First-principles data

We ran HSE06 hybrid DFT on a gold atom occupying an aluminum lattice site in AlN (charge +1, 3 unpaired electrons) (remark: from a small supercell, whose images affect the defect strongly) and found that its d(Au–N) for the 4 closest N atoms is 2.11 Å and its longitudinal force constant ΦL(Au–N) for the 4 N atoms nearest to Au is 5.4 eV/Å².
We ran r2SCAN meta-GGA on a gold atom occupying a gallium lattice site in GaN (charge +1, 3 unpaired electrons) and found that its d(Au–N) for the 4 closest N atoms is 2.13 Å and its longitudinal force constant ΦL(Au–N) for the 4 N atoms nearest to Au is 4.6 eV/Å².